| formula | symmetry | system | functional | strain energy [meV atom⁻¹] | applied uniaxial stress (σ > 0 for tension) [GPa] |
|---|---|---|---|---|---|
| ordered Sc0.25Ga0.25Al0.5N | Cmmm | uniaxial strain ε = +2.4% along [100] | PET-OMat-S (machine-learned potential) | 5.540 | 7.548 |